Crystal & System & Method & Remark & Result \\
\hline
α-cristobalite SiO$_2$(101) surface with a single-silanol density of 4.9 nm⁻² & reaction O-Hf(C5H5)(NMe2)2* + O3 → O-Hf(NMe2)2(C5H5O3)* (oxidant's insertion; following O-H* + HfCp(NMe2)3 → O-Hf(C5H5)(NMe2)2* + HNMe2; the grafted Hf is bonded to one O of the surface), 1.63 nm² cell & RPBE//r²SCAN+rVV10 & not checked against measurements; a lower path may exist; a spin crossing wasn't calculated; an electron probably moves on adsorption; its electronic state is in doubt; one determinant describes ozone poorly; the surface has already gained unpaired spins & ΔE‡ (from the adsorbed state) 0.69 eV \\
Si(110), with one H on each top Si atom & etch step (*Si)(*SiH)SiF2 + HCl(g) → (*Si)SiClF2 + *SiH2 (HCl breaking the Si-Si chain bond; once the site has reacted with 1 HF), 1.25 nm² cell & RPBE//r²SCAN+rVV10 & r2SCAN+rVV10 missed its lab check on barriers & barrier height ΔE‡ above the adsorbed pre-reaction complex 1.49 eV; ΔE$_{TS}$ vs. isolated reactants 1.47 eV; reverse barrier height 0.94 eV \\